First-principles data

ωB97X-D3(BJ) predicts that gaseous SnEt⁺ (singlet, cation of: ethyltin) has a Sn–C interatomic distance (central atom to ligand) of 2.112 angstrom.